DFT results

MgPd₆Sn [P4/mmm], (001) slab / r2SCAN meta-GGA / γ_surf: 1.47 J/m^2
ordered Hg₀.₂₅Cd₀.₇₅Se [P4̄3m], (110) slab / HSE06, as a correction to r2SCAN+rVV10 / ionization energy I from DFT-HSE06: 6.12 eV / E_vac − E_CBM (HSE06, most stable face): 5.00 eV
CaMg₂Ni₉ [R3̄m], face: (0 0 1), rich: Ca / r2SCAN meta-GGA / γ_(001) (most stable termination, Ca-rich limit): 0.86 J/m^2 / work function of the most stable (001) termination in the Ca-rich limit: 2.13 eV
half-Heusler LuPtSb [F-43m] / r2SCAN+rVV10 / V/N: 22.5 A^3/atom